Simulation summary

DFT (r2SCAN) gives CoNi (Pmmn) an average Co Bader charge of 0.13 e and an average Ni Bader charge of -0.13 e.
DFT (r2SCAN) predicts that Sr3WO6 (C2/m) has an average Sr Bader charge of 1.62 e, an average W Bader charge of 3.15 e and an average O Bader charge of -1.33 e.